compound  case  functional  remark  stable charge state for E_F from E_V to E_C in Si0.75Ge0.25 [e]
regular Si-Si bond + 2 F, near the SiO2/Si0.75Ge0.25(001) interface (Si0.75Ge0.25 strained to Si)  1.5 Å into the Si0.75Ge0.25 from interface 1  r2SCAN  one site in one model; shallow levels aren't counted; includes a wider rearrangement of the stack; its depth differs with its charge  0.00